Computed values

Crystal & Case & Theory & Remark & Result \\
\hline
lutetium-doped Hf$_{0.5}$Zr$_{0.5}$O$_2$ in the polar Pca2_1 phase, Lu on 12.5% of cation sites with compensating V_O on 3.12% of O sites & zero stress, single Hf$_{14}$Zr$_{14}$Lu$_4$O$_{62}$ SQS, single domain, axis 1 ∥ long axis, axis 3 ∥ P (fluorite reference) & LDA & not checked against measurements & piezoelectric strain constant d$_{31}$ 4.6 pm/V; piezoelectric strain constant d$_{32}$ -3.8 pm/V; piezoelectric strain constant d$_{15}$ 4.9 pm/V; piezoelectric strain constant d$_{24}$ 14.7 pm/V \\
dysprosium-doped Hf$_{0.5}$Zr$_{0.5}$O$_2$ in the polar Pca2_1 phase, Dy on 12.5% of cation sites with compensating V_O on 3.12% of O sites & zero stress, single Hf$_{14}$Zr$_{14}$Dy$_4$O$_{62}$ SQS, single domain, axis 1 ∥ long axis, axis 3 ∥ P (fluorite reference) & r²SCAN+rVV10 & not checked against measurements & piezoelectric strain constant d$_{31}$ 2.4 pm/V; piezoelectric strain constant d$_{32}$ -3.5 pm/V; piezoelectric strain constant d$_{15}$ 3.9 pm/V; piezoelectric strain constant d$_{24}$ 10.1 pm/V \\
wurtzite AlN with Be on 12.5% of the cation sites and Zr on 12.5% of the cation sites & stress-free, one quasi-random Al36Be6Zr6N48 cell, single domain & LDA & the same calculation in r2SCAN+rVV10 missed its lab check; linear only in small strains & piezoelectric strain constant d$_{31}$ -5.5 pm/V; piezoelectric strain constant d$_{15}$ -2.7 pm/V \\
Al- and V-codoped o-ZrO$_2$ (Pca2₁), Al at 9.38% and V at 9.38% of the cation sublattice & zero stress, single Zr$_{26}$Al$_3$V$_3$O$_{64}$ SQS, single domain, axis 1 ∥ long axis, axis 3 ∥ P (fluorite reference) & r2SCAN & not checked against measurements; the polar phase is strongly distorted; uncertain, as one strain is very soft & piezoelectric strain constant d$_{31}$ -59.9 pm/V; piezoelectric strain constant d$_{32}$ 6.5 pm/V; piezoelectric strain constant d$_{15}$ -129.5 pm/V; piezoelectric strain constant d$_{24}$ 28.5 pm/V \\
polar orthorhombic (Pca21) Hf0.5Zr0.5O2 with Ge on 6.25% of the cation sites and uncompensated vacancies on 3.12% of the O sites & stress-free, one quasi-random Hf15Zr15Ge2O62 cell, single domain, axis 1 the long one and 3 along the polarization as counted from fluorite & r2SCAN & not checked against measurements & piezoelectric strain constant d$_{31}$ -4.7 pm/V; piezoelectric strain constant d$_{32}$ -2.8 pm/V; piezoelectric strain constant d$_{15}$ -5.7 pm/V; piezoelectric strain constant d$_{24}$ 7.1 pm/V \\
polar orthorhombic (Pca21) HfO2 with Er on 18.8% of the cation sites and compensating vacancies on 4.69% of the O sites & stress-free, one quasi-random Hf26Er6O61 cell, single domain, axis 1 the long one and 3 along the polarization as counted from fluorite & r²SCAN+rVV10 & not checked against measurements; the polar phase is strongly distorted & piezoelectric strain constant d$_{31}$ 3.5 pm/V; piezoelectric strain constant d$_{32}$ -0.5 pm/V; piezoelectric strain constant d$_{15}$ 6.0 pm/V; piezoelectric strain constant d$_{24}$ 9.4 pm/V \\
polar orthorhombic (Pca21) ZrO2 with Y on 6.25% of the cation sites, Ti on 3.12% of the cation sites and compensating vacancies on 1.56% of the O sites & stress-free, one quasi-random Zr29Y2TiO63 cell, single domain, axis 1 the long one and 3 along the polarization as counted from fluorite & HSE06 & not checked against measurements; uncertain, as one strain is very soft & piezoelectric strain constant d$_{31}$ -166.3 pm/V; piezoelectric strain constant d$_{32}$ -30.1 pm/V; piezoelectric strain constant d$_{15}$ -94.4 pm/V; piezoelectric strain constant d$_{24}$ -25.1 pm/V \\
wurtzite GaN with 33.3% Ca and 16.7% Ta on the cation sublattice & single-domain, fully relaxed Ga$_{24}$Ca$_{16}$Ta$_8$N$_{48}$ supercell, one special quasi-random structure & HSE06 & the same calculation in r2SCAN+rVV10 missed its lab check; uncertain, as one strain is very soft & piezoelectric strain constant d$_{31}$ -2.2 pm/V; piezoelectric strain constant d$_{15}$ -4.4 pm/V \\
wurtzite ZnO with Y on 8.33% of the cation sites and compensating vacancies on 4.17% of the cation sites & stress-free, one quasi-random Zn42Y4O48 cell, single domain & r2SCAN & the same calculation in r2SCAN+rVV10 missed its lab check; uncertain, as one strain is very soft & piezoelectric strain constant d$_{31}$ -7.4 pm/V; piezoelectric strain constant d$_{15}$ -17.7 pm/V \\
scandium-doped ZrO$_2$ in the polar Pca2_1 phase, Sc on 12.5% of cation sites with compensating V_O on 3.12% of O sites & zero stress, single Zr$_{28}$Sc$_4$O$_{62}$ SQS, single domain, axis 1 ∥ long axis, axis 3 ∥ P (fluorite reference) & LDA & not checked against measurements; the polar phase is strongly distorted & piezoelectric strain constant d$_{31}$ 19.1 pm/V; piezoelectric strain constant d$_{32}$ -9.4 pm/V; piezoelectric strain constant d$_{15}$ 8.4 pm/V; piezoelectric strain constant d$_{24}$ 22.2 pm/V \\
wurtzite Al$_{0.67}$Sc$_{0.33}$N with 8.33% Mg and 8.33% Ti on the cation sublattice & single-domain, fully relaxed Al$_{24}$Sc$_{16}$Ti$_4$Mg$_4$N$_{48}$ supercell, one special quasi-random structure & HSE06 & the same calculation in r2SCAN+rVV10 missed its lab check; uncertain, as one strain is very soft & piezoelectric strain constant d$_{31}$ -18.3 pm/V; piezoelectric strain constant d$_{15}$ -1.5 pm/V \\
antimony-doped Hf$_{0.5}$Zr$_{0.5}$O$_2$ in the polar Pca2_1 phase, Sb on 12.5% of cation sites with compensating V_O on 3.12% of O sites & zero stress, single Hf$_{14}$Zr$_{14}$Sb$_4$O$_{62}$ SQS, single domain, axis 1 ∥ long axis, axis 3 ∥ P (fluorite reference) & r²SCAN+rVV10 & not checked against measurements; uncertain, as one strain is very soft & piezoelectric strain constant d$_{31}$ -5.6 pm/V; piezoelectric strain constant d$_{32}$ -2.4 pm/V; piezoelectric strain constant d$_{15}$ -15.2 pm/V; piezoelectric strain constant d$_{24}$ 9.2 pm/V \\
La:HfO$_2$ (polar Pca2_1, 12.5% cation substitution, dopants clustered on adjacent sites, compensating vacancies on 3.12% of O sites) & fully relaxed Hf$_{28}$La$_4$O$_{62}$ supercell, single-domain, x_1 along the long axis and x_3 along P, with P referenced to fluorite & LDA & not checked against measurements; the polar phase is strongly distorted; uncertain, as one strain is very soft & piezoelectric strain constant d$_{31}$ 2.3 pm/V; piezoelectric strain constant d$_{32}$ -6.6 pm/V; piezoelectric strain constant d$_{15}$ 14.2 pm/V; piezoelectric strain constant d$_{24}$ 131.7 pm/V \\
wurtzite AlN with Mg on 33.3% of the cation sites and V on 16.7% of the cation sites & stress-free, one quasi-random Al24Mg16V8N48 cell, single domain & r2SCAN & the same calculation in r2SCAN+rVV10 missed its lab check & piezoelectric strain constant d$_{31}$ -5.1 pm/V; piezoelectric strain constant d$_{15}$ -1.6 pm/V \\
Mo-doped polar orthorhombic (Pca2_1) ZrO$_2$ with Mo on 12.5% of the cation sites and compensating vacancies on 6.25% of the cation sites & zero stress, single Zr$_{26}$Mo$_4$O$_{64}$ SQS, single domain, axis 1 ∥ long axis, axis 3 ∥ P (fluorite reference) & HSE06 & not checked against measurements; the polar phase is strongly distorted; uncertain, as one strain is very soft & piezoelectric strain constant d$_{31}$ -5.1 pm/V; piezoelectric strain constant d$_{32}$ -4.4 pm/V; piezoelectric strain constant d$_{15}$ -9.8 pm/V; piezoelectric strain constant d$_{24}$ 10.2 pm/V \\
wurtzite Al$_{0.75}$Sc$_{0.25}$N doped with Ti (12.5% of cation sites), charge-compensated by cation vacancies (4.17% of cation sites) & single-domain, fully relaxed Al$_{28}$Sc$_{12}$Ti$_6$N$_{48}$ supercell, one special quasi-random structure & HSE06 & the same calculation in r2SCAN+rVV10 missed its lab check; uncertain, as one strain is very soft & piezoelectric strain constant d$_{31}$ -16.2 pm/V; piezoelectric strain constant d$_{15}$ -1.2 pm/V \\